{"compound": "Y3PO3", "space_group": "C2/m", "system": "holes", "method": "HSE06+SOC", "900 K Seebeck coefficient when doped to 1e+18 carriers per cubic centimeter [uV/K]": 683, "900 K Seebeck coefficient when doped to 1e+19 carriers per cubic centimeter [uV/K]": 484, "900 K Seebeck coefficient when doped to 1e+20 carriers per cubic centimeter [uV/K]": 287, "900 K Seebeck coefficient when doped to 1e+21 carriers per cubic centimeter [uV/K]": 97}
{"compound": "BaCa(SO₄)₂", "space_group": "P-3m1", "system": "p-type carriers", "method": "HSE06+SOC", "900 K Seebeck coefficient when doped to 1e+18 carriers per cubic centimeter [uV/K]": 821, "900 K Seebeck coefficient when doped to 1e+19 carriers per cubic centimeter [uV/K]": 622, "900 K Seebeck coefficient when doped to 1e+20 carriers per cubic centimeter [uV/K]": 425, "900 K Seebeck coefficient when doped to 1e+21 carriers per cubic centimeter [uV/K]": 233}
{"compound": "sodium hydrazinidoborane", "space_group": "P2₁/c", "system": "p-type carriers", "method": "HSE06+SOC", "remark": "The holes are so heavy that they may hop rather than move in bands, which the calculation assumes", "900 K Seebeck coefficient when doped to 1e+18 carriers per cubic centimeter [uV/K]": 815, "900 K Seebeck coefficient when doped to 1e+19 carriers per cubic centimeter [uV/K]": 616, "900 K Seebeck coefficient when doped to 1e+20 carriers per cubic centimeter [uV/K]": 418, "900 K Seebeck coefficient when doped to 1e+21 carriers per cubic centimeter [uV/K]": 214}
{"compound": "CsZn₂(BO₃)Cl₂", "space_group": "R32", "system": "p-type carriers", "method": "r²SCAN+SOC", "900 K Seebeck coefficient when doped to 1e+18 carriers per cubic centimeter [uV/K]": 755, "900 K Seebeck coefficient when doped to 1e+19 carriers per cubic centimeter [uV/K]": 557, "900 K Seebeck coefficient when doped to 1e+20 carriers per cubic centimeter [uV/K]": 358, "900 K Seebeck coefficient when doped to 1e+21 carriers per cubic centimeter [uV/K]": 157}
{"compound": "Na₂CaP₄O₁₂", "space_group": "P4/nbm", "system": "conduction-band electrons", "method": "r²SCAN+SOC", "900 K Seebeck coefficient when doped to 1e+18 carriers per cubic centimeter [uV/K]": -553, "900 K Seebeck coefficient when doped to 1e+19 carriers per cubic centimeter [uV/K]": -356, "900 K Seebeck coefficient when doped to 1e+20 carriers per cubic centimeter [uV/K]": -173}
{"compound": "calcium yttrium aluminate", "space_group": "I4mm", "system": "conduction-band electrons", "method": "r²SCAN+SOC", "900 K Seebeck coefficient when doped to 1e+18 carriers per cubic centimeter [uV/K]": -572, "900 K Seebeck coefficient when doped to 1e+19 carriers per cubic centimeter [uV/K]": -374, "900 K Seebeck coefficient when doped to 1e+20 carriers per cubic centimeter [uV/K]": -187}
{"compound": "YAl3N4", "space_group": "Cm", "system": "holes", "method": "r²SCAN+SOC", "900 K Seebeck coefficient when doped to 1e+18 carriers per cubic centimeter [uV/K]": 789, "900 K Seebeck coefficient when doped to 1e+19 carriers per cubic centimeter [uV/K]": 591, "900 K Seebeck coefficient when doped to 1e+20 carriers per cubic centimeter [uV/K]": 392, "900 K Seebeck coefficient when doped to 1e+21 carriers per cubic centimeter [uV/K]": 197}
{"compound": "α-gallium germanium telluride", "system": "conduction-band electrons", "method": "r²SCAN+SOC", "remark": "The undoped crystal's own electrons and holes change the coefficient by 10 μV/K or more up to 10¹⁸ per cm³ at 600 K and up to 10¹⁹ at 900 K, and the second set's often at heavier doping and lower temperature too. Those values hang on the gap, and on giving electrons and holes the same relaxation time. r2SCAN usually makes a gap too narrow. HSE06 gives these bands a gap of 0.80 eV", "900 K Seebeck coefficient when doped to 1e+18 carriers per cubic centimeter [uV/K]": -182, "900 K Seebeck coefficient when doped to 1e+19 carriers per cubic centimeter [uV/K]": -378, "900 K Seebeck coefficient when doped to 1e+20 carriers per cubic centimeter [uV/K]": -227, "900 K Seebeck coefficient when doped to 1e+21 carriers per cubic centimeter [uV/K]": -66}
{"compound": "AgIn3Se5", "space_group": "P1", "system": "holes", "method": "HSE06+SOC", "900 K Seebeck coefficient when doped to 1e+18 carriers per cubic centimeter [uV/K]": 677, "900 K Seebeck coefficient when doped to 1e+19 carriers per cubic centimeter [uV/K]": 481, "900 K Seebeck coefficient when doped to 1e+20 carriers per cubic centimeter [uV/K]": 291, "900 K Seebeck coefficient when doped to 1e+21 carriers per cubic centimeter [uV/K]": 130}
{"compound": "LBO (LBO)", "system": "conduction-band electrons", "method": "r²SCAN+SOC", "900 K Seebeck coefficient when doped to 1e+18 carriers per cubic centimeter [uV/K]": -751, "900 K Seebeck coefficient when doped to 1e+19 carriers per cubic centimeter [uV/K]": -553, "900 K Seebeck coefficient when doped to 1e+20 carriers per cubic centimeter [uV/K]": -358, "900 K Seebeck coefficient when doped to 1e+21 carriers per cubic centimeter [uV/K]": -177}
{"compound": "ScOF", "space_group": "P21/c", "system": "holes", "method": "HSE06+SOC", "900 K Seebeck coefficient when doped to 1e+18 carriers per cubic centimeter [uV/K]": 852, "900 K Seebeck coefficient when doped to 1e+19 carriers per cubic centimeter [uV/K]": 654, "900 K Seebeck coefficient when doped to 1e+20 carriers per cubic centimeter [uV/K]": 455, "900 K Seebeck coefficient when doped to 1e+21 carriers per cubic centimeter [uV/K]": 257}
{"compound": "BaAl₂Si₃O₄N₄", "space_group": "Cmc2₁", "system": "p-type carriers", "method": "r²SCAN+SOC", "900 K Seebeck coefficient when doped to 1e+18 carriers per cubic centimeter [uV/K]": 786, "900 K Seebeck coefficient when doped to 1e+19 carriers per cubic centimeter [uV/K]": 588, "900 K Seebeck coefficient when doped to 1e+20 carriers per cubic centimeter [uV/K]": 390, "900 K Seebeck coefficient when doped to 1e+21 carriers per cubic centimeter [uV/K]": 194}
{"compound": "Ba6TeSe3S2", "space_group": "C2/m", "system": "electrons", "method": "HSE06+SOC", "900 K Seebeck coefficient when doped to 1e+18 carriers per cubic centimeter [uV/K]": -636, "900 K Seebeck coefficient when doped to 1e+19 carriers per cubic centimeter [uV/K]": -438, "900 K Seebeck coefficient when doped to 1e+20 carriers per cubic centimeter [uV/K]": -244, "900 K Seebeck coefficient when doped to 1e+21 carriers per cubic centimeter [uV/K]": -84}
{"compound": "double perovskite Cs₂NaInF₆", "system": "conduction-band electrons", "method": "HSE06+SOC", "900 K Seebeck coefficient when doped to 1e+18 carriers per cubic centimeter [uV/K]": -558, "900 K Seebeck coefficient when doped to 1e+19 carriers per cubic centimeter [uV/K]": -361, "900 K Seebeck coefficient when doped to 1e+20 carriers per cubic centimeter [uV/K]": -176}
{"compound": "Bi3O2S3", "space_group": "I4/mmm", "system": "holes", "method": "r²SCAN+SOC", "remark": "The undoped crystal's own electrons and holes change the coefficient by 10 μV/K or more up to 10¹⁹ per cm³ at 300 K, up to 10²⁰ at 600 K and up to 10²¹ at 900 K, and the second set's often at heavier doping and lower temperature too. Those values, of which some even have their sign reversed, hang on the gap, and on giving electrons and holes the same relaxation time. r2SCAN usually makes a gap too narrow. HSE06 gives these bands a gap of 0.36 eV", "900 K Seebeck coefficient when doped to 1e+18 carriers per cubic centimeter [uV/K]": -80, "900 K Seebeck coefficient when doped to 1e+19 carriers per cubic centimeter [uV/K]": -74, "900 K Seebeck coefficient when doped to 1e+20 carriers per cubic centimeter [uV/K]": -5, "900 K Seebeck coefficient when doped to 1e+21 carriers per cubic centimeter [uV/K]": 127}
{"compound": "3R-CuRhO₂", "system": "conduction-band electrons", "method": "r²SCAN+SOC", "remark": "The undoped crystal's own electrons and holes change the coefficient by 10 μV/K or more up to 10¹⁹ per cm³ at 900 K, and the second set's often at heavier doping and lower temperature too. Those values hang on the gap, and on giving electrons and holes the same relaxation time. r2SCAN usually makes a gap too narrow. HSE06 gives these bands a gap of 2.26 eV", "900 K Seebeck coefficient when doped to 1e+18 carriers per cubic centimeter [uV/K]": -489, "900 K Seebeck coefficient when doped to 1e+19 carriers per cubic centimeter [uV/K]": -523, "900 K Seebeck coefficient when doped to 1e+20 carriers per cubic centimeter [uV/K]": -337, "900 K Seebeck coefficient when doped to 1e+21 carriers per cubic centimeter [uV/K]": -156}